1. Cl1 P1 Zr1 [P$\bar{4}$m2], at 1 GPa: HSE06 calculated band gap E$_{g}$ 1.27 eV